Computed values

Task: estimate the DFT-r2SCAN result for the W_In-F_i complex in GaInO4Zn (space group P2/m) (Ga and Zn ordered in rows, charge +2, on the In site with 6 O at 2.17 to 2.23 Å) (remark: such values missed their lab check, which had only other elements).
Answer: initial-state chemical shift of the indium 3d binding energy for one atom 2.2 Å from the centre of the defect, referenced to the perfect lattice 1.16 eV, initial-state chemical shift of the indium 3d binding energy for one atom 2.3 Å from the centre of the defect, referenced to the perfect lattice 1.05 eV, initial-state chemical shift of the zinc 2p binding energy for one atom 2.5 Å from the centre of the defect, referenced to the perfect lattice 0.52 eV and initial-state chemical shift of the indium 3d binding energy for one atom 3.7 Å from the centre of the defect, referenced to the perfect lattice 1.02 eV

Q: What does DFT-r2SCAN give for a V_O center in c-In2O3 (charge +2) (remark: such values missed their lab check, which had only other elements)?
A: The initial-state chemical shift of the indium 3d binding energy for one atom 2.3 Å from the centre of the defect, referenced to the perfect lattice is 1.14 eV, the In 3d binding energy shift from the defect-free crystal in the initial-state approximation, for one atom 2.4 Å from the defect centre (lower value of 2 site types at this distance) is 0.98 eV, the initial-state In 3d core-level shift (CLS, binding-energy scale) from pristine bulk for one atom in the shell 2.4 Å from the defect center, higher in value of the shell's 2 site classes is 1.17 eV and the initial-state chemical shift of the indium 3d binding energy for one atom 2.5 Å from the centre of the defect, referenced to the perfect lattice is 1.05 eV.